| crystal | space group | system | method | result |
|---|---|---|---|---|
| Li2CdSiO4 | C2/m | -1.2% biaxial strain in the (001) plane | PBEsol | first-shell Si bond distance (max.) 1.871 angstrom; strain perpendicular to the (001) plane 0.681 % |
| PbYPI2 | P-6m2 | - | HSE06 | computed bandgap 1.4 eV |
| VTaBe2C2 | P-6m2 | - | PBEsol | a 3.077 angstrom; lattice constant c 6.262 angstrom; density 8.862 g/cc; mean NN distance 1.964 angstrom; shortest bond length from V to its first coordination sphere 2.290 angstrom; first-shell V bond distance (max.) 2.358 angstrom |
| VPdGeSi | Pm | - | PBEsol | atomic volume 15 Å³ per atom |